DFT results

When PNbS4 (I-4) is calculated with SevenNet-l3i5 (machine-learned potential), the average volume per atom is 27.9 Å3/atom.
We ran hybrid DFT (HSE06) on HfSSe (P3m1) and found that its calculated lowest direct bandgap is 2.381 eV.
When the (0 0 1) facet of alpha-PbO2-type GeO2 (4.8 Å film) is calculated with DFT (PBE) (remark: doubtful: it includes the strain energy of another functional's geometry), the surface energy γ is 0.68 J/m^2.
When a neutral vacant Ni site in spinel Ni2GeO4 (28-atom cell) is calculated with DFT (PBEsol), the average outward displacement of the defect's nearest neighbors is 0.088 Å and the displacement d_max of the most displaced host atom is 0.127 Å.